| crystal | system | functional | remark | ¹⁴N isotropic hyperfine coupling constant [MHz] | nitrogen-14 anisotropic hyperfine parameter (A∥ − a)/2 [MHz] |
|---|---|---|---|---|---|
| wurtzite gallium mononitride | germanium-vacancy pair (GeGa–VGa), charge -1, spin 1/2, about Cs symmetry, nucleus: N with 3 Ga at 1.92 Å, with the most spin | r²SCAN on HSE06 geometries | in a test radical the isotropic part was over 25% off the all-electron value | 60.3 | 36.5 |